PBE gives Ca2AgSi in Amm2 a computed bandgap energy of 0.00 eV.